Formula	Space group	Case	experimental value	Functional	Remark	Result
Ti2CF2 MXene	-	freestanding sheet, 1 layer	-	r2SCAN+D3(BJ)	-	cleavage energy Ecl 0.49 J/m²
SnSb2Te4	R-3m, no. 166	Nb_Sb center, 1 in 8	-	r2SCAN+rVV10	-	total spin magnetic moment of the cell 2 μ_B; maximum local spin moment 1.642 μ_B
Bi2Sb4SeTe8	Cm, no. 8	freestanding sheet, 1 layer	-	rVV10	-	cleavage energy Ecl 0.43 J/m²
Zr6Se3S	Amm2	-	-	GGA-PBEsol	-	Voigt–Reuss–Hill shear modulus 54.26 GPa; Hill-averaged Young's modulus 133.4 GPa; highest Γ-point phonon frequency of the simulation cell 290.0 cm-1; ΔE_mix vs. I4/mmm Zr3Se2 and I4/mmm Zr3S2 9.196 meV atom⁻¹; ν (Hill average) 0.230; polycrystalline P-wave velocity 4.817 km s⁻¹
TiFe3Al2	P4/mmm, no. 123	Al_Ti^× center, 24-atom cell, from the pure elements	-	r²SCAN	doubtful: it includes the strain energy of another functional's geometry	E_form 0.24 eV
pyrite-type RuO2	-	Ag_Ru center, 1 in 8	-	LDA	-	electronic DOS in a window of about ±0.4 eV centered on the Fermi energy 0.577 states/eV per atom
NaSnBr3	Cmc2_1, no. 36	-	-	r2SCAN+rVV10	-	electron effective mass m* 0.58 m_0
Rh3Sn	Pm-3m, no. 221	-	-	mTASK	-	electronic DOS in a window of about ±0.4 eV centered on the Fermi energy 0.865 states/eV per atom
Pb2Sn2SeS3	Cmmm, no. 65	-	-	LDA	-	calculated bandgap 0.00 eV
CuZn3Ga	Cmcm, no. 63	(100) facet, 4.3 Å film	-	HSE	-	electronic DOS in a window of about ±0.2 eV centered on the Fermi energy 0.336 states/eV per atom
NpOSe	P4/nmm, no. 129	Sb_Se center, 1 in 8	-	GGA-PBEsol	-	cell length a 3.823 Å; unit-cell edge length c 6.976 Å; average of the 13 shortest interatomic distances from the doping site 3.190 Å; relative change in volume per atom 1.678 %
Na2TlNbO4	I-42m, no. 121	Sn_Nb center, 1 in 4	-	LDA	-	total spin magnetic moment of the cell 1 μ_B; maximum local spin moment 0.137 μ_B
Li2MgIrO4	P2/m, no. 10	Va_Li^× center (site 2 of 2), 32-atom cell, from the pure elements	-	optB88-vdW	doubtful: it includes the strain energy of another functional's geometry	E_form 3.80 eV
hexagonal Cu3P	-	-	formation enthalpy = -32 kcal/mol	SG4	doubtful: it includes the strain energy of another functional's geometry	formation energy per atom -0.09 eV/atom
TiTaMo2	Cmcm, no. 63	(001) facet, 9.0 Å film	-	r²SCAN	-	electron work function 4.64 eV
Ti2TaNbO8	Immm, no. 71	-	-	SevenNet-0 (machine-learned potential)	without LO-TO splitting	highest Γ-point phonon frequency 622 cm-1
CdHgAsBr	Pmma	sheet, 1 layer	-	HSE06+D3	-	calculated smallest direct gap 2.334 eV
Gd2O3	Ia-3, no. 206	Cd_Gd center (site 2 of 2), 1 in 16	-	GGA-PBEsol	-	total spin magnetic moment of the cell 104 μ_B; maximum local spin moment 6.835 μ_B
YTaN2O	Pmc2_1, no. 26	(110) facet, 6.3 Å film	-	HSE	-	E_surf 1.34 J/m²
Sc3InGaN5	R3m, no. 160	Cd_In center, 1 in 4	-	r2SCAN+D3(BJ)-ATM+SOC	doubtful: it includes the strain energy of another functional's geometry	substitution energy 1.84 eV
Ta2WAl	P4/mmm, no. 123	Ta_W^× center, 32-atom cell	-	r2SCAN+SOC	-	electronic DOS in a window of about ±0.4 eV centered on the Fermi energy 0.527 states/eV per atom
Ga9NAs8	P31m, no. 157	As_i^× center, 36-atom cell, from the pure elements	-	HSE	doubtful: it includes the strain energy of another functional's geometry	E_form 2.23 eV
MgLaRhGe2	I-4m2, no. 119	(100) facet, 12.5 Å film	-	r2SCAN+SOC	-	electronic DOS in a window of about ±0.2 eV centered on the Fermi energy 0.528 states/eV per atom
BaCaZn	P4/nmm, no. 129	(110) facet, 8.1 Å film	-	HSE12s	-	electron work function 2.61 eV
Ag2Cu	P4/mmm, no. 123	Ag_Cu^× center, 24-atom cell, Ag-rich	-	GGA-PBEsol	-	E_form 0.20 eV
La2Pd4Zn3In	P-4m2, no. 115	-	-	r²SCAN	-	electronic DOS in a window of about ±0.4 eV centered on the Fermi energy 0.581 states/eV per atom
SrInBi2	P4/mmm, no. 123	Sr_In^× center, 32-atom cell	-	HSE	-	electronic DOS in a window of about ±0.4 eV centered on the Fermi energy 0.391 states/eV per atom
Tl4InI5	Immm, no. 71	-	-	r2SCAN+rVV10	-	formation energy per atom -0.86 eV/atom
Sr2RuCoO6	C2/m	neutral Ru vacancy, 40-atom cell	-	r²SCAN	doubtful: two programs disagree under PBEsol	maximum local spin moment 2.233 μ_B
ordered Ta0.75Nb0.25	P4/mmm, no. 123	Va_Ta^× center (next to 4 Nb and 4 Ta), 32-atom cell, Ta-rich	-	PET-OMat-S (machine-learned potential)	-	E_form 2.48 eV
La2RhCo3As4	C222, no. 21	-	-	r²SCAN	-	cell length a 6.010 Å; b lattice parameter 6.015 Å; unit-cell edge length c 9.488 Å
Ca3Mg6SbP2As3	P31m, no. 157	-	-	r²SCAN	-	V/N 23.6 Å³/atom